DFT results

At the r²SCAN level, LiCuMg2Te3 [Cmcm] shows a volume per atom of 30 Å^3/atom.
At the HSE level, InI [Fm-3m] shows a formation energy of -0.5 eV atom⁻¹. As measured, InI (Cmcm) has a formation enthalpy of -116.3 kJ/mol (298 K).
According to r²SCAN, CsAg₂VSe₃S [P1] has a net magnetic moment μ of 0.0 μB per atom.
According to GGA-PBEsol, La₃B₃N [P-1] has a bulk modulus of 72 GPa.
At the r²SCAN level, RbF [P6₃/mmc] shows a STH binding energy of 1.25 eV, a STH level depth of 4.36 eV and an energy barrier for small-polaron hopping of holes of 0.26 eV.
According to r²SCAN, interstitial C in LaNi₄Sn₂ [I4/mcm] has a C binding energy (one added atom) of -1.68 eV, a volume change on inserting one C atom of 11.6 Å3 and a net cell magnetic moment change ΔM for one added C atom of 0.00 Bohr magnetons.
According to r²SCAN, chalcopyrite BeCN₂ has a mass per unit volume of 3.34 g/cc, a decomposition energy (negative if stable) of 130 meV per atom and an E_coh per atom of 5.71 eV atom⁻¹.
According to r2SCAN+rVV10, Ac₂GaN₃ [Pnma] has a calculated Eg of 1.0 eV.
According to r²SCAN, Cu₂MgSiTe₄ [I-42m] has a mass per unit volume of 5.17 g/cc, a decomposition energy (negative if stable) of 24 meV per atom and an E_coh per atom of 3.25 eV atom⁻¹.
At the r²SCAN level, TiNb3WOsB4 [Pm] shows a formation energy of -0.7 eV atom⁻¹.
According to a learned potential (on structures that it relaxed and DFT didn't), RuPt₄ [R-3m] (ion: C, by: interstitial, directions: 1) has a MLFF-predicted migration energy Em of C_i along the easiest route of 1.92 eV.
According to r²SCAN, Mo₂GeCAs [P3m1] has a net magnetic moment μ of 0.0 μB per atom.
At the r²SCAN level, LiCa2Ni2 [R-3m] (remark: the magnetic order is undecided) shows a site magnetic moment (max.) of 0.20 Bohr magnetons, a spontaneous magnetization of 0.04 T, an abs((N_↑ − N_↓)/(N_↑ + N_↓)) at EF of 43 % and a ferromagnetic stabilization energy relative to the lowest competing magnetic order of 1.2 meV per magnetic atom.
According to r²SCAN, the (101) surface of MnNi2CdSb2 [I-42d] (another cut) has a surface energy γ of 1.1 J/m^2.
At the RPBE level, Rb₂MgAlGe₂(100) surface [Pmma] (remark: relaxed again to a volume 8% larger than its try's) shows a hydrogen adsorption energy calculated with the RPBE functional of -0.19 eV.
At the r2SCAN+rVV10 level, Li₄MgCdAs₂Te [P3m1] shows a formation energy of -0.9 eV atom⁻¹.
At the r²SCAN level, the (10-10) surface of BaO [P63/mmc] shows a VBM depth below vacuum of 2.4 eV. As measured, BaO (Fm-3m) has an ionisation energy of 5 eV (photoemission threshold).
At the G0W0 from r2SCAN (with r2SCAN's spin-orbit coupling added) level, AuAlTe₂ [I-42d] shows a calculated G0W0+SOC direct band gap of 1.20 eV and a calculated ΔEg (direct minus fundamental, SOC-corrected G0W0) of 0.00 eV.
At the r2SCAN+rVV10 level, BaLuGaSe₄ [Pnma] shows a mass per unit volume of 5.28 g/cc, a decomposition energy (negative if stable) of 75 meV per atom and an E_coh per atom of 4.62 eV atom⁻¹.
At the r²SCAN level, Mg3ZnS4 [P-43m] shows a mass per unit volume of 2.53 g/cc, a decomposition energy (negative if stable) of 35 meV per atom and an E_coh per atom of 3.77 eV atom⁻¹.
At the r²SCAN level, Li₇GaNb₈O₁₆(10-13) surface [P-3m1] (remark: perhaps lowered by a distortion) shows a surface energy γ of 1.3 J/m^2.
At the r2SCAN+U level, Ba₄CaLaFe₆O₁₆ [P4/mmm] shows a volume per atom of 13 Å^3/atom.
According to r2SCAN with independent particles and HSE06's gap, at 589 nm, MgBe₂(PO₄)₂ [C2/c] (gap: HSE06, wavelength: 589, thickness: 500) has a refractive index at 589 nm (for photon energies below the direct gap) of 1.57 and a birefringence Δn at 589 nm for a photon energy below the direct gap of 0.017.
At the r²SCAN level, the (201) surface of CuGa2O2(PO4) [C2] (remark: may be polar) shows a surface energy γ of 0.9 J/m^2.
At the r²SCAN level, AgCr₂F₇(100) surface [C2/c] shows a VBM depth below vacuum of 5.5 eV.
At the r²SCAN level, Li₂Ta₅Os₃Ir₃Al₂Sn₃(100) surface [C2] shows an E_vac − EF of 3.5 eV.
According to an optimally tuned hybrid with spin-orbit coupling, Na2NbSbO6 [P21/c] has a calculated Eg of 5.0 eV.
According to r2SCANh, Ti2TaP6TeO24 [R3] has a formation energy of -2.5 eV atom⁻¹.
According to r²SCAN, TaNbC [P3m1] has a volume per atom of 14 Å^3/atom.
According to r2SCAN+U, FeNb₂O₆ [P4₂/mnm] has a net magnetic moment μ of 0.0 μB per atom.
At the r²SCAN level, pyrochlore Sm₂Pt₂O₇ shows a formation energy of -2.2 eV atom⁻¹.
At the r²SCAN level, ScCoSi [Pnma] shows a site magnetic moment (max.) of 0.59 Bohr magnetons, a spontaneous magnetization of 0.00 T, an abs((N_↑ − N_↓)/(N_↑ + N_↓)) at EF of 0.00 % and a ferromagnetic stabilization energy relative to the lowest competing magnetic order of -6 meV per magnetic atom.